Computed values

* ellisite (Tl3AsS3): PBE formation energy per atom -0.32 eV per atom
* Hf2Sn2S3Se5 (Cm): PET-OMat-S+D3(BJ) (machine-learned potential) bulk modulus B_0 36 GPa
* Na2Au (I4/mcm): r2SCAN+SOC (remark: doubtful: it includes the strain energy of another functional's geometry) formation energy per atom -0.27 eV per atom
* WMoPt2 (Pmm2): rSCAN formation energy per atom -0.29 eV per atom
* PdAs2 (I4/mmm), two-dimensional (2D) nanosheet, layer count 1: PBE+D3(BJ) theoretical bandgap 0.00 eV
* GaAlSb2 (R3m), (11-20) surface, 4.4 Å film: PBEsol CBM depth below vacuum 3.88 eV
* VCoSi (F-43m), neutral Co vacancy, 24-atom cell, from the pure elements: r2SCAN (remark: doubtful: it includes the strain energy of another functional's geometry) formation energy E_f 3.29 eV
* NbWMo(010) slab (Fmm2), film thickness 11.4 Å: PBE electron work function 4.55 eV
* TaNbP2O10 (P4mm): HSE03 theoretical bandgap 4.50 eV
* GeBi2Te4 (R-3m), two-dimensional (2D) nanosheet, 2L: rev-vdW-DF2 ionisation energy 5.04 eV
* CrBr2Cl, two-dimensional (2D) nanosheet: PW91 magnetic moment per atom 0.75 Bohr magnetons per atom
* Nb6AlAs (Pm-3), point defect Ge_As, 1 out of 4: PBEsol length of lattice vector a 5.113 angstrom, average bond length at the dopant site (12 nearest neighbors) 2.858 angstrom, ΔV/V (per-atom volumes) 0.132 %
* WNi (P4/mmm): PW91 formation energy per atom 0.06 eV per atom
* GaAlAsP (I212121): r2SCAN S-wave velocity of the polycrystalline material 3.587 km s⁻¹, Debye temperature derived from elastic moduli 425.7 K
* Al2InB3Sb3As3 (Cm): r2SCAN electronic density of states near the Fermi level (within about 0.4 eV) 0.078 states/eV per atom, ΔH_mix relative to Al2InB3Sb6 (Cm) and Al2InB3As6 (Cm) 90.62 meV per atom
* CdZn2S2Se (P3m1), neutral Se vacancy, 24-atom cell, from the pure elements: RPBE (remark: doubtful: it includes the strain energy of another functional's geometry) formation energy E_f 2.69 eV
* Ta2O5 (Cmmm): PBEsol length of lattice vector a 3.845 angstrom, unit-cell parameter b 13.01 angstrom, unit cell dimension c 3.863 angstrom, density 7.596 g/cc, average distance from each atom to its closest neighbor 1.936 angstrom, smallest interatomic separation 1.903 angstrom [expt.: Ta2O5 (phase not stated): density 7.8 g/cm³]
* KO3Br (R3m), (11-20) surface, 18.1 Å film: r2SCAN (remark: doubtful: it includes the strain energy of another functional's geometry) E_surf 0.19 J m-2
* GeSiO4 (C2), neutral Si vacancy, 36-atom cell, from the pure elements: PBE (remark: doubtful: it includes the strain energy of another functional's geometry) formation energy E_f 13.42 eV
* TaMoS4 (C2/m), sheet, 2 layers: rev-vdW-DF2 electron work function 6.18 eV
* Ba2TiSnO6 (Fm-3m), point defect In_Sn, 1 out of 4: r2SCAN energy of substitution 2.04 eV
* InGaSc2Al4O12 (P-1): MACE-MPA-0 (machine-learned potential) bulk modulus B_0 142 GPa
* NbWS3Se (Pmm2): LDA electronic density of states near the Fermi level (within about 0.4 eV) 0.419 states/eV per atom
* diamond cubic Sn(110) slab, 18.8 Å thick hydrogen-passivated film: PBE (remark: doubtful) electronic density of states near the Fermi level (within about 0.2 eV) 0.022 states/eV per atom
* 1T-HfSe2 (P-3m1), sheet, 1 layer: LAK (remark: doubtful: it includes the strain energy of another functional's geometry) formation energy per atom -1.44 eV per atom
* Heusler LiPd2Ge (Fm-3m), neutral point defect Li_Pd, calculated in a cell of 32 atoms: rev-vdW-DF2 (remark: doubtful: the average over energy may be far from the value at the Fermi level itself, and can even change the other way) electronic density of states near the Fermi level (within about 0.4 eV) 0.405 states/eV per atom
* TaNbC (P3m1), vanadium incorporated on the niobium sublattice, x_V = 16.7%: PBE electronic density of states near the Fermi level (within about 0.4 eV) 0.400 states/eV per atom
* BaSnPCl (R3m), two-dimensional (2D) nanosheet, layer count 1: LDA (remark: doubtful) CBM depth below vacuum 3.91 eV
* CrB2, slab cut parallel to the (11-20) plane, ~7 Å thick, outermost Cr replaced by Mo: PBEsol magnetic moment per atom 0.06 Bohr magnetons per atom
* alpha-Fe(001) slab, film thickness 7.0 Å: PBEsol E_surf 3.00 J m-2 [expt.: Fe (bcc, Im-3m): mean surface energy 2.1 J/m²]
* SnGeS4 (P3m1), point defect In_Sn, 1 out of 4: LDA (remark: doubtful: it includes the strain energy of another functional's geometry) energy of substitution 0.52 eV
* Mo2SSeTe2 (P3m1): LDA theoretical largest spacing between adjacent energy levels near the Fermi level 0.445 eV, theoretical gap between the highest occupied and lowest unoccupied levels 0.445 eV